First-principles data

* V₂SrC₂ (space group P4mm), ISPIN = 1: PBEsol electronic density of states near the Fermi level (within about 0.4 eV) 0.735 states/eV per atom
* Mo₃WSeTe₇ (space group Pm), +1% strain along the [100] axis, no transverse cell relaxation: PBEsol electronic density of states near the Fermi level (within about 0.4 eV) 0.362 states/eV per atom
* Pd₂Si (space group Pnnm), under 15 GPa: WC electronic density of states near the Fermi level (within about 0.4 eV) 0.322 states/eV per atom
* WMnZn (space group Ama2): PBE electronic density of states near the Fermi level (within about 0.4 eV) 0.961 states/eV per atom